DFT results

[r2SCAN] amorphous Ga-Zn-O with Ga:Zn = 1:1, Zn atom (bonded to 4 O; 3.94 Å from the defect) at an O vacancy (charge +2; the missing O was bonded to 1 Ga and 2 Zn; nearest metals Zn at 2.5 Å, Zn at 2.5 Å, Ga at 2.8 Å, Ga at 3.1 Å and Ga at 3.4 Å) (remark: not checked against measurements; a learned potential made the glass; includes a lasting rearrangement of the glass; without the cell's charged background, about 0.2 eV higher per unit of positive charge; with the core hole its sign may differ): initial-state Zn 1s binding-energy shift (relative to its element's mean in the defect-free film) = -0.14 eV, initial-state Zn 1s binding-energy shift (relative to the same atom without the defect) = -0.24 eV
[r2SCAN] amorphous In-Zn-O with In:Zn = 1:2, Zn atom (neighbours O at 1.89, 1.92, 1.99 and 2.03 Å; nearest metal Zn at 2.68 Å; 2.38 Å from the defect) at interstitial H (charge +1; as a hydroxyl; nearest metals Zn at 2.4 Å, Zn at 2.4 Å, Zn at 2.5 Å, Zn at 2.6 Å and In at 2.6 Å) (remark: not checked against measurements; a learned potential made the glass; without the cell's charged background, about 0.2 eV higher per unit of positive charge; with the core hole its sign may differ): initial-state Zn 1s binding-energy shift (relative to its element's mean in the defect-free film) = 0.47 eV, initial-state Zn 1s binding-energy shift (relative to the same atom without the defect) = 0.41 eV
[r2SCAN] amorphous indium gallium zinc oxide with an atomic ratio of In:Ga:Zn = 1:3:6, Zn atom (neighbours O at 1.93, 1.93, 2.07 and 2.09 Å; nearest metal Zn at 2.71 Å; 3.06 Å from the defect) at interstitial H (charge +1; as a hydroxyl; nearest metals Zn at 2.5 Å, Ga at 2.7 Å, In at 2.8 Å, Zn at 3.0 Å and Zn at 3.1 Å) (remark: not checked against measurements; a learned potential made the glass; without the cell's charged background, about 0.2 eV higher per unit of positive charge; with the core hole its sign may differ): initial-state Zn 1s binding-energy shift (relative to its element's mean in the defect-free film) = 0.69 eV, initial-state Zn 1s binding-energy shift (relative to the same atom without the defect) = 0.43 eV
[r2SCAN] amorphous Ga-Zn-O with Ga:Zn = 1:5, Zn atom (bonded to 4 O; 3.85 Å from the defect) at interstitial H (charge +1; as a hydroxyl; nearest metals Zn at 2.4 Å, Zn at 2.4 Å, Zn at 2.5 Å, Zn at 2.5 Å and Zn at 2.7 Å) (remark: not checked against measurements; a learned potential made the glass; without the cell's charged background, about 0.2 eV higher per unit of positive charge; with the core hole its sign may differ): initial-state Zn 1s binding-energy shift (relative to its element's mean in the defect-free film) = -0.02 eV, initial-state Zn 1s binding-energy shift (relative to the same atom without the defect) = 0.09 eV
[r2SCAN] amorphous In-Zn oxide (In:Zn = 1:5), Zn atom (bonded to 4 O; 3.95 Å from the defect) at interstitial H (charge -1; as H on metal; nearest metals Zn at 1.6 Å, In at 1.9 Å, Zn at 2.2 Å, Zn at 3.1 Å and In at 3.2 Å) (remark: not checked against measurements; a learned potential made the glass; usually not the lowest form at this charge; includes a lasting rearrangement of the glass; without the cell's charged background, about 0.2 eV higher per unit of positive charge; with the core hole its sign may differ): initial-state Zn 1s binding-energy shift (relative to its element's mean in the defect-free film) = 0.21 eV, initial-state Zn 1s binding-energy shift (relative to the same atom without the defect) = 0.12 eV
[r2SCAN] amorphous In-Ga-Zn oxide (In:Ga:Zn = 2:3:1), Zn atom (bonded to 5 O; 3.64 Å from the defect) at an O vacancy (charge 0; the missing O was bonded to 3 In; nearest metals In at 1.8 Å, In at 2.0 Å, In at 2.5 Å, Zn at 3.4 Å and Ga at 3.5 Å) (remark: not checked against measurements; a learned potential made the glass; with the core hole its sign may differ): initial-state Zn 1s binding-energy shift (relative to its element's mean in the defect-free film) = -0.26 eV, initial-state Zn 1s binding-energy shift (relative to the same atom without the defect) = 0.09 eV
[r2SCAN] non-crystalline InGaZnO4 formed by cooling at 3 kelvin per picosecond, Zn atom (bonded to 3 O; to 4 O without the defect; 1.52 Å from the defect) at an O vacancy (charge 0; the missing O was bonded to 1 In, 1 Ga and 1 Zn; nearest metals Zn at 1.5 Å, In at 1.6 Å, Ga at 2.6 Å, Ga at 3.3 Å and In at 3.7 Å) (remark: not checked against measurements; a learned potential made the glass; with the core hole its sign may differ): initial-state Zn 1s binding-energy shift (relative to its element's mean in the defect-free film) = 0.66 eV, initial-state Zn 1s binding-energy shift (relative to the same atom without the defect) = 0.58 eV
[r2SCAN] amorphous In-Ga-Zn oxide (In:Ga:Zn = 1:4:1), Zn atom (bonded to 5 O; 3.61 Å from the defect) at an O vacancy (charge 0; the missing O was bonded to 2 Ga and 1 Zn; nearest metals Ga at 1.5 Å, Ga at 1.6 Å, Zn at 2.2 Å, Zn at 3.6 Å and Zn at 3.6 Å) (remark: not checked against measurements; a learned potential made the glass; with the core hole its sign may differ): initial-state Zn 1s binding-energy shift (relative to its element's mean in the defect-free film) = 0.18 eV, initial-state Zn 1s binding-energy shift (relative to the same atom without the defect) = -0.01 eV
[r2SCAN] amorphous Ga-Zn oxide (Ga:Zn = 5:1), Zn atom (bonded to 5 O; 3.95 Å from the defect) at interstitial H (charge +1; as a hydroxyl; nearest metals Ga at 2.3 Å, Ga at 2.4 Å, Ga at 2.7 Å, Ga at 2.9 Å and Ga at 3.0 Å) (remark: not checked against measurements; a learned potential made the glass; without the cell's charged background, about 0.2 eV higher per unit of positive charge; with the core hole its sign may differ): initial-state Zn 1s binding-energy shift (relative to its element's mean in the defect-free film) = -0.22 eV, initial-state Zn 1s binding-energy shift (relative to the same atom without the defect) = -0.01 eV
[r2SCAN] amorphous indium gallium zinc oxide with an atomic ratio of In:Ga:Zn = 1:2:1, Zn atom (bonded to 5 O; to 6 O without the defect; 2.65 Å from the defect) at an O vacancy (charge +2; the missing O was bonded to 2 Ga and 1 Zn; nearest metals Ga at 2.5 Å, Zn at 2.7 Å, Ga at 2.7 Å, Ga at 2.9 Å and Ga at 3.1 Å) (remark: not checked against measurements; a learned potential made the glass; without the cell's charged background, about 0.2 eV higher per unit of positive charge; with the core hole its sign may differ): initial-state Zn 1s binding-energy shift (relative to its element's mean in the defect-free film) = 0.33 eV, initial-state Zn 1s binding-energy shift (relative to the same atom without the defect) = 0.31 eV
[r2SCAN] amorphous Ga-Zn-O with Ga:Zn = 2:1, Zn atom (neighbours O at 1.92, 1.98 and 2.08 Å; H at 1.75 Å; nearest metal Zn at 2.95 Å; 1.75 Å from the defect) at an O vacancy with one H 3.0 Å away (charge -1; as H on metal; the missing O was bonded to 2 Ga and 2 Zn; the metals nearest to the vacant site are Ga at 1.1 Å, Ga at 1.7 Å, Zn at 2.5 Å, Ga at 3.2 Å and Zn at 3.4 Å) (remark: not checked against measurements; a learned potential made the glass; metals trap two of the electrons; includes a lasting rearrangement of the glass; without the cell's charged background, about 0.2 eV higher per unit of positive charge; with the core hole its sign may differ): initial-state Zn 1s binding-energy shift (relative to its element's mean in the defect-free film) = 0.37 eV, initial-state Zn 1s binding-energy shift (relative to the same atom without the defect) = 0.00 eV
[r2SCAN] amorphous Ga-Zn-O with Ga:Zn = 1:2, Zn atom (bonded to 5 O; 3.25 Å from the defect) at interstitial H (charge -1; as a hydroxyl; nearest metals Zn at 2.4 Å, Zn at 2.4 Å, Ga at 2.5 Å, Zn at 2.9 Å and Zn at 3.1 Å) (remark: not checked against measurements; a learned potential made the glass; metals trap two of the electrons, and in HSE06 such forms are almost never as stable as charge +1; includes a lasting rearrangement of the glass; without the cell's charged background, about 0.2 eV higher per unit of positive charge; with the core hole its sign may differ): initial-state Zn 1s binding-energy shift (relative to its element's mean in the defect-free film) = -0.69 eV, initial-state Zn 1s binding-energy shift (relative to the same atom without the defect) = -0.17 eV
[r2SCAN] amorphous indium gallium zinc oxide with an atomic ratio of In:Ga:Zn = 2:1:3, Zn atom (bonded to 4 O; 3.67 Å from the defect) at an O vacancy holding one H (charge -1; as H on metal; the missing O was bonded to 3 In and 1 Zn; nearest metals In at 2.0 Å, In at 2.1 Å, Zn at 2.4 Å, Zn at 3.2 Å and Zn at 3.2 Å) (remark: not checked against measurements; a learned potential made the glass; it may ionize in a larger cell; metals trap two of the electrons, and in HSE06 such forms are almost never as stable as charge +1; includes a lasting rearrangement of the glass; without the cell's charged background, about 0.2 eV higher per unit of positive charge; with the core hole its sign may differ): initial-state Zn 1s binding-energy shift (relative to its element's mean in the defect-free film) = -0.49 eV, initial-state Zn 1s binding-energy shift (relative to the same atom without the defect) = -0.57 eV
[r2SCAN] amorphous In-Zn oxide (In:Zn = 5:1), Zn atom (bonded to 4 O; 2.10 Å from the defect) at an O vacancy (charge +2; the missing O was bonded to 2 In and 1 Zn; nearest metals Zn at 2.1 Å, In at 2.5 Å, In at 2.5 Å, Zn at 2.6 Å and In at 3.4 Å) (remark: not checked against measurements; a learned potential made the glass; without the cell's charged background, about 0.2 eV higher per unit of positive charge; with the core hole its sign may differ): initial-state Zn 1s binding-energy shift (relative to its element's mean in the defect-free film) = 0.10 eV, initial-state Zn 1s binding-energy shift (relative to the same atom without the defect) = 0.18 eV